crystal; case; method; remark; result
β-Si3N4(10-10) with 4.5 × 10¹⁴ NH2/cm² and 4.5 × 10¹⁴ NH/cm²; etch step (*N)3Si(NH2) + HF(g) → (*N)2SiF(NH2) + *NH (HF breaking the Si-N back bond), lateral cell size: 1.32 nm²; HSE06-D3(BJ)//r²SCAN+rVV10; -; "calculated energy gap Eg of the thin slab with its surface states prior to the reaction 4.67 eV; pre-reaction highest occupied energy level of the slab with respect to vacuum -5.52 eV; position of the slab's lowest empty level prior to reaction, with the vacuum level set to zero -0.85 eV; calculated band gap of the thin slab at the transition state, including surface states 4.82 eV; calculated Eg of the thin slab with adsorbed products, surface states included 4.84 eV"
Si(100)-(2×1), with one H on each dimer atom; "etch step (*Si)2(*SiH)SnH + H(g) → (*Si)(*SiH)SnH2 + *Si• (H• breaking the Sn-Si back bond, from the Sn side; Sn in place of the reacting Si atom), 1.18 nm² cell"; HSE06-D3(BJ)//r²SCAN+rVV10; its k-points omit Γ, so the gap may be too wide; "calculated energy gap Eg of the thin slab with its surface states prior to the reaction 2.08 eV; pre-reaction highest occupied energy level of the slab with respect to vacuum -5.39 eV; position of the slab's lowest empty level prior to reaction, with the vacuum level set to zero -3.31 eV; calculated Eg of the thin slab with adsorbed products, surface states included 1.07 eV"
H-terminated Ge(110) (one H per surface Ge atom); etch step (*Ge)(*GeH)2GeH + Br(g) → (*Ge)(*GeH)2Ge• + HBr(g) (Br• taking H), lateral cell size: 1.36 nm²; HSE06-D3(BJ)//r²SCAN+rVV10; its k-points omit Γ, so the gap may be too wide; "calculated energy gap Eg of the thin slab with its surface states prior to the reaction 2.47 eV; pre-reaction highest occupied energy level of the slab with respect to vacuum -5.15 eV; position of the slab's lowest empty level prior to reaction, with the vacuum level set to zero -2.68 eV"